First-principles data

triclinic Lu₅Cr₃O₁₂ (space group P1) / r²SCAN+U / ρ_calc 8.28 g/cc / decomposition energy (negative if stable) 59 meV atom⁻¹